{"formula": "LiLuNiSn", "sg": "F-43m", "case": "under biaxial strain of -1% in the (001) plane", "xc": "PBEsol+DMFT", "highest long-lived on-site d-electron moment in the paramagnetic (PM) phase [Bohr magnetons]": 0.000, "maximum equal-time d-shell moment [Bohr magnetons]": 0.982}
{"formula": "Sr3BiBr3", "sg": "Pm-3m", "xc": "SG4", "K_0 [GPa]": 26}